Calculated properties

| Crystal | Case | Functional | Remark | Result |
|---|---|---|---|---|
| bare m-ZrO<sub>2</sub>(-111) surface | ordered monolayer of the phosphonic acid C10H6F17O3P (R-PO(OH)2 → RPO3H* + H*, R = 1H,1H,2H,2H-perfluorodecyl, H* on a surface anion), 3.38 molecules/nm², 3 per cell | rev-vdW-DF2 | this kind of calculation missed its lab check; such tilts were far too large; protons moved, so the layer isn't quite the equation's product | average cant angle of the tails, measured from the surface normal 34.7 ° |
| hydroxylated monoclinic HfO2(-111), with 2.3 terminal OH and 2.3 bridging OH per nm² | surface O atom (bonded to Hf, and to Hf of the adsorbate; accepting an H bond from O; level with the adsorbate-free surface's top heavy atom) beside the adsorbed product of the step O-Hf(C5H5)(NMe2)2* + H2O → O-Hf(C5H5)(NMe2)(OH)* + HNMe2 (earlier: HfCp(NMe2)3 binds at O-H and loses NMe2 as HNMe2), coverage 0.76 per nm² | r2SCAN+rVV10 | the product may have lower forms | O–Hf bond length 2.03 angstrom; r(O_surf–Hf_ads) 1.93 angstrom; acceptor···H separation in the H bond accepted from O–H 1.81 angstrom |
| amorphous Al<sub>2</sub>O<sub>3</sub> surface with an OH density of 7.2 nm⁻² | reaction O-H* + AlMe2(OiPr) → O-AlMe2* + iPrOH (AlMe2(OiPr) = isopropoxodimethylaluminium) at a full inhibitor layer of aniline (bound by aniline + OH* → C6H6N* + H2O; 4.5 per nm²), less one molecule per cell,, slab cell with a surface area of 1.11 nm² | r2SCAN+rVV10 | not checked against measurements; an unconfirmed saddle; one patch of a glass that a learned potential made; the slab has a lower form | apparent barrier (transition state vs. separated reactants) -0.24 eV; E<sub>TS</sub> − E<sub>IS</sub>, with the adsorbed state as initial state (IS) 0.80 eV; shift of the transition-state energy by the inhibitor, inhibited less uninhibited surface, each at its best site 2.17 eV |
| dissociative attachment process e + PtOCl → O⁻ + PtCl in the gas phase | - | ωB97M-V//ωB97X-D3(BJ) | not checked against measurements; unsure, as CCSD(T) disagrees; a ground state's spin is unsure; spin-contaminated | thermochemical onset at 0 K 2.13 eV |
| Ru(PhEt)(chd) adsorbed on Ru(0001) precovered with 7.5 O per nm² | 1.59 nm² cell, PhEt: ethylbenzene, chd: 1,3-cyclohexadiene | rev-vdW-DF2 | - | shortest interfacial C–Ru bond, adsorbate C to surface Ru 2.23 angstrom; maximum C-C bond length within the adsorbate 1.54 angstrom; length of the longest Ru-C bond within the adsorbed species 2.32 angstrom |
| 5-layer stack of WS2 in AbA CaC BcB CaC AbA stacking | registry given bottom first, anions in caps | LDA | not checked against measurements | change in average atomic-site electrostatic potential from layer 1 to layer 2 (numbered from the bottom up) 90.9 mV; change in average atomic-site electrostatic potential from layer 2 to layer 3 (numbered from the bottom up) 77.8 mV; change in average atomic-site electrostatic potential from layer 3 to layer 4 (numbered from the bottom up) -77.8 mV; change in average atomic-site electrostatic potential from layer 4 to layer 5 (numbered from the bottom up) -90.9 mV |
| amorphous ternary oxide containing gallium and zinc in a mole ratio of 1 to 1 | Zn atom (neighbours O at 1.94 and 2.05 Å; H at 1.63 Å; nearest metal Ga at 2.54 Å; 1.63 Å from the defect) at an O vacancy holding one H (charge 0; as H on metal; the missing O was bonded to 1 Ga and 3 Zn; nearest metals Zn at 1.7 Å, Zn at 2.0 Å, Ga at 2.2 Å, Zn at 2.7 Å and Ga at 3.3 Å) | LAK on r2SCAN geometries | not checked against measurements; a learned potential made the glass; the isotropic part lacks core polarization; this form is never the stable one in HSE06 | isotropic HFCC of ⁶⁷Zn 157 MHz; ⁶⁷Zn hyperfine tensor eigenvalue closest to zero 143 MHz; principal ⁶⁷Zn HFCC (middle in magnitude) 146 MHz; largest-magnitude principal value of the ⁶⁷Zn hyperfine tensor 182 MHz |
| YCl<sub>3</sub>···SiH<sub>4</sub> precursor complex on the gas-phase silylation pathway to Y(SiH<sub>3</sub>)Cl<sub>2</sub> + HCl | calculated as a singlet | ωB97X-D3(BJ) | - | d(H–Cl) for the bond formed by the reaction 3.14 angstrom; H-Cl Mayer bond order (bond formed by the reaction) 0.00 |